isotropic Eliashberg theory in r2SCAN run on Li3In (Fm-3m) finished: isotropic Eliashberg T_c (r2SCAN) = 1.3 K
r²SCAN run on monoclinic KC2O3F3 (Pm, No. 6) finished: E_f = -1.87 eV atom⁻¹
DD-r2SCANH with spin-orbit coupling run on orthorhombic barium magnesium sulfide (BaMgS2) (Cmc21, No. 36) finished: bandgap difference (lowest direct − fundamental, DD-r2SCANH) = 0.13 eV
PBE run on hexagonal barium tungsten phosphide (Ba2W3P3) (P-6m2, No. 187) finished: volume = 23.0 Å^3/atom
r²SCAN run on orthorhombic potassium calcium beryllium arsenide (KCaBe4As4) (Cmmm, No. 65) finished: volume = 18.1 Å^3/atom
PBEsol, Reuss's bound at 300 K run on monoclinic TaSbAs (C2/m, No. 12) finished: Reuss lower bound on the bulk modulus at T = 300 K from GGA-PBEsol = 117 GPa
r²SCAN run on cubic intermetallic PaOs2 (Fd-3m, No. 227) finished: Fermi speed = 2.24 10⁵ m/s
DD-r2SCANH with spin-orbit coupling run on trigonal NH4In2I3 (P3m1, No. 156) finished: bandgap difference (lowest direct − fundamental, DD-r2SCANH) = 0.04 eV
PBEsol run on tetragonal palladium telluride (PdTe5) (P4/mmm, No. 123) finished: E_f = 0.00 eV atom⁻¹
r²SCAN run on tetragonal Be2GeSe4 (I-4, No. 82) finished: volume = 20.6 Å^3/atom
r2SCAN+rVV10 with independent particles and HSE06's gap run on rhombohedral sodium niobium telluride (NaNbTe2) (R3m, No. 160), gap: HSE06, wavelength: 1064, thickness: 500 finished: ε_∞ (IPA) = 13.31
r²SCAN run on rhombohedral NiPo2Cl (R-3m, No. 166) finished: theoretical band-gap energy = 0.00 eV